Within HSE06 + spin-orbit coupling, the GaAs–ZnS₁₋ₓSeₓ (x = 0.875) heterointerface grown on GaAs(110) is found to have a hole barrier from GaAs into ZnS₀.₁₂₅Se₀.₈₇₅ of 1.000 eV, a theoretical bandgap of GaAs of 1.304 eV and a theoretical bandgap of ZnS₀.₁₂₅Se₀.₈₇₅ of 2.336 eV. Within HSE06 + spin-orbit coupling, Al0.9375Ga0.0625N/Al0.375Ga0.625N on Al0.375Ga0.625N(0001) (remark: this method failed a lab check: barrier for holes) is found to have a hole barrier from Al₀.₉₃₇₅Ga₀.₀₆₂₅N into Al₀.₃₇₅Ga₀.₆₂₅N of -0.290 eV. the β-(AlₓGa₁₋ₓ)₂O₃ (x = 0.125)–β-(InₓGa₁₋ₓ)₂O₃ (x = 0.125) heterointerface grown on β-In₀.₂₅Ga₁.₇₅O₃(2̄01) was studied in a dielectric-dependent hybrid + spin-orbit coupling (remark: this method failed a lab check: barrier for holes), where its hole barrier from β-Al₀.₂₅Ga₁.₇₅O₃ into β-In₀.₂₅Ga₁.₇₅O₃ equals -0.071 eV. Within HSE06 + spin-orbit coupling, the Hg₀.₃₁₂₅Zn₀.₅Cd₀.₁₈₇₅S₀.₈₇₅Te₀.₁₂₅–AlAs₀.₆₈₇₅P₀.₁₈₇₅Sb₀.₁₂₅ heterointerface grown on GaAs(110) is found to have a hole barrier from Hg₀.₃₁₂₅Zn₀.₅Cd₀.₁₈₇₅S₀.₈₇₅Te₀.₁₂₅ into AlAs₀.₆₈₇₅P₀.₁₈₇₅Sb₀.₁₂₅ of -0.586 eV, a theoretical bandgap of Hg₀.₃₁₂₅Zn₀.₅Cd₀.₁₈₇₅S₀.₈₇₅Te₀.₁₂₅ of 1.443 eV and a theoretical bandgap of AlAs₀.₆₈₇₅P₀.₁₈₇₅Sb₀.₁₂₅ of 1.666 eV. Within a dielectric-dependent hybrid + spin-orbit coupling, the AgTaO₃–AgNbO₃ heterointerface grown on AgNbO₃(001) is found to have a hole barrier from AgTaO₃ into AgNbO₃ of -0.239 eV, a theoretical bandgap of AgTaO₃ of 3.325 eV and a theoretical bandgap of AgNbO₃ of 2.263 eV. Within a dielectric-dependent hybrid + spin-orbit coupling, the YScₓIn₁₋ₓO₃ (x = 0.5)–SrTiO₃ heterointerface grown on SrTiO₃(001) is found to have a hole barrier from YSc₀.₅In₀.₅O₃ into SrTiO₃ of -0.391 eV, a theoretical bandgap of YSc₀.₅In₀.₅O₃ of 6.551 eV and a theoretical bandgap of SrTiO₃ of 3.447 eV. Within a dielectric-dependent hybrid + spin-orbit coupling, the BaₓSr₁₋ₓHfO₃ (x = 0.5)–LaGaₓSc₁₋ₓO₃ (x = 0.25) heterointerface grown on Ba₀.₅Sr₀.₅HfO₃(001) is found to have a hole barrier from Ba₀.₅Sr₀.₅HfO₃ into LaGa₀.₂₅Sc₀.₇₅O₃ of -0.470 eV, a theoretical bandgap of Ba₀.₅Sr₀.₅HfO₃ of 6.000 eV and a theoretical bandgap of LaGa₀.₂₅Sc₀.₇₅O₃ of 6.218 eV. Within a dielectric-dependent hybrid + spin-orbit coupling, the LaScO₃–CaₓPb₁₋ₓHfO₃ (x = 0.5) heterointerface grown on LaScO₃(001) is found to have a hole barrier from LaScO₃ into Ca₀.₅Pb₀.₅HfO₃ of -1.025 eV, a theoretical bandgap of LaScO₃ of 6.168 eV and a theoretical bandgap of Ca₀.₅Pb₀.₅HfO₃ of 4.388 eV.